Calculated properties

Task: estimate the r2SCAN, against HSE06's band edges result for N at the O position in RaSiO₃ (#15).
Answer: donor level below the CBM 5.44 eV, acceptor ionisation energy (EA − EV) 2.37 eV and depth of the deepest N level 2.37 eV